rhombohedral CaYB2S6 (R-3), pressure: 1 GPa
functional: r²SCAN
density of states within about 0.2 eV of the Fermi energy: 0.698 states/eV per atom

tetragonal LaPtIn4Ga2 (P4/mmm)
functional: GGA-PBEsol
density of states within about 0.2 eV of the Fermi energy: 0.294 states/eV per atom

hexagonal V2MoTiN4 (P-6m2)
functional: r²SCAN+rVV10
V/N: 9.2 Å³ per atom

tetragonal NbCo4Al3 (P4/mmm)
functional: HISS
density of states within about 0.2 eV of the Fermi energy: 0.225 states/eV per atom